Computed values

Al5N2As3 (Imm2)
functional: BEEF-vdW
DOS near EF (about ±0.2 eV): 0.052 states/eV per atom

rhombohedral GaInPdBa (R3m, rhombohedral)
functional: DFT-r2SCAN
DOS near EF (about ±0.2 eV): 0.711 states/eV per atom
mean Fermi speed: 4.325 10⁵ m/s
polarization-averaged intraband plasma energy: 4.374 eV
unscreened plasma energy in the basal plane: 4.885 eV
c-axis Drude plasma frequency: 3.108 eV
orientationally averaged ρλ figure of merit: 15.43 10⁻¹⁶ Ω m²

orthorhombic AlFe2Zr2 (Immm, orthorhombic), -1.5% axial strain in the [100] direction
functional: v2-sregTM
DOS near EF (about ±0.2 eV): 0.716 states/eV per atom

cubic BiAuPt6 (Fm-3m, cubic)
functional: AM05
DOS near EF (about ±0.2 eV): 0.886 states/eV per atom

NaAlSi (P-6m2)
functional: DFT-PBEsol
DOS near EF (about ±0.2 eV): 0.250 states/eV per atom
mean Fermi speed: 5.405 10⁵ m/s

rhombohedral Zn2MgSr (R3m, rhombohedral)
functional: DFT-PBEsol
DOS near EF (about ±0.2 eV): 0.548 states/eV per atom
mean Fermi speed: 5.930 10⁵ m/s
VRH shear modulus G: 20.05 GPa
E_Hill: 50.58 GPa
elastic tensor component C11: 86.08 GPa
elastic tensor component C12: 23.57 GPa

BaPbO3 (R3m)
functional: DFT-r2SCAN
DOS near EF (about ±0.2 eV): 0.204 states/eV per atom

Sn3SiGe4 (Amm2), +0.5% biaxial strain in the (100) plane
functional: DFT-r2SCAN
DOS near EF (about ±0.2 eV): 0.051 states/eV per atom
elastic strain energy: 0.552 meV per atom
direction-averaged in-plane stress σip (positive for tension): 0.624 GPa

hcp Hf, ε_biax = -1% in the (10-10) plane
functional: DFT-HSE06
DOS near EF (about ±0.2 eV): 0.498 states/eV per atom
mean Fermi speed: 5.539 10⁵ m/s
elastic strain energy: 2.813 meV per atom
direction-averaged in-plane stress σip (positive for tension): -1.994 GPa

L12 MnNi3 (Pm-3m)
functional: HSE12s
DOS near EF (about ±0.2 eV): 0.487 states/eV per atom
spin polarisation in the vicinity of the Fermi level: -71.89 %
largest local magnetic moment (spin contribution): 4.098 μ_B
experiment: ordered moment = 3.15 μB (for Mn, atomically ordered alloy, approximate value)

trigonal In2Ag2MgSr (P-3m1, trigonal), strained +1.5% in shear between [1-100] and [0001]
functional: DFT-HSE06
DOS near EF (about ±0.2 eV): 0.372 states/eV per atom
elastic strain energy: 0.299 meV per atom
shear stress τ: 0.248 GPa

Hf5Co (P4/mmm)
functional: BEEF-vdW
DOS near EF (about ±0.2 eV): 1.114 states/eV per atom
VRH shear modulus G: 52.54 GPa
E_Hill: 137.5 GPa
elastic tensor component C11: 211.1 GPa
elastic tensor component C12: 65.73 GPa
elastic tensor component C13: 91.97 GPa

tetragonal ZnAgSrSi2 (I-4m2, tetragonal)
functional: DFT-r2SCAN
DOS near EF (about ±0.2 eV): 0.220 states/eV per atom
polarization-averaged intraband plasma energy: 4.789 eV
unscreened plasma energy in the basal plane: 4.956 eV
c-axis Drude plasma frequency: 4.435 eV
orientationally averaged ρλ figure of merit: 19.21 10⁻¹⁶ Ω m²
product of resistivity and electron mean free path in the ab plane: 18.62 10⁻¹⁶ Ω m²

famatinite Cu3SbS4 (I-42m), +2% uniaxial strain along [100]
functional: DFT-PBEsol
DOS near EF (about ±0.2 eV): 0.274 states/eV per atom
elastic strain energy: 1.196 meV per atom
uniaxial stress (tension positive): 1.006 GPa

Gd3GaC (Pm-3m)
functional: WC
DOS near EF (about ±0.2 eV): 0.525 states/eV per atom
spin polarisation in the vicinity of the Fermi level: -17.13 %
largest local magnetic moment (spin contribution): 6.947 μ_B

monoclinic V3NbTa (Cm, monoclinic), at p = 3 GPa
functional: DFT-PBEsol
DOS near EF (about ±0.2 eV): 1.507 states/eV per atom

rhombohedral In2Ir3Zr2 (R-3m, rhombohedral)
functional: DFT-HSE06
DOS near EF (about ±0.2 eV): 0.211 states/eV per atom

Zr3Pt (Pm-3n), on the lattice of Ti3Pt
functional: DFT (LDA)
DOS near EF (about ±0.2 eV): 0.869 states/eV per atom

orthorhombic TiTaC (Pmmn, orthorhombic)
functional: DFT-HSE06
DOS near EF (about ±0.2 eV): 0.448 states/eV per atom

WMoSn (I4/mmm)
functional: revTPSS
DOS near EF (about ±0.2 eV): 0.342 states/eV per atom

cubic Zn2HfMg (Fm-3m, cubic), keeping the MgTiZn2 lattice
functional: DFT (LDA)
DOS near EF (about ±0.2 eV): 0.247 states/eV per atom
mean Fermi speed: 6.469 10⁵ m/s

tetragonal Cu2TaMg (P4/mmm, tetragonal)
functional: DFT-PBEsol
DOS near EF (about ±0.2 eV): 0.597 states/eV per atom
mean Fermi speed: 5.670 10⁵ m/s
VRH shear modulus G: 49.93 GPa
E_Hill: 131.5 GPa
elastic tensor component C11: 165.5 GPa
elastic tensor component C12: 95.29 GPa

Ti3Co2Ag3 (P-62m)
functional: DFT (LDA)
DOS near EF (about ±0.2 eV): 0.677 states/eV per atom

TiVCo2Sb2 (P-4m2)
functional: DFT-PBEsol
DOS near EF (about ±0.2 eV): 0.768 states/eV per atom
spin polarisation in the vicinity of the Fermi level: 86.49 %
largest local magnetic moment (spin contribution): 1.062 μ_B